Crystal, Space group, Theory, Remark, Energy per atom referenced to the P63/m structure [meV/atom]
γ-Si3N4, Fd-3m, PW91, doubtful: it includes the strain energy of another functional's geometry, 153.4
Ge3N4, I-43d, r2SCAN, doubtful: it includes the strain energy of another functional's geometry, 53.45